Computed values

DFT-HSE06 run on As on Ga's site with added H near the interface of Al2O3 on cation-terminated In0.5Ga0.5As(001), 3.1 Å inside In0.5Ga0.5As from interface 1, the cation-terminated top In0.5Ga0.5As (001) surface capped by Al2O3 (remark: one site in one model; its depth differs with its charge; this method missed its lab check) finished: 75As isotropic hyperfine interaction at the main spin-bearing atom, charge state 0 = 210.9 MHz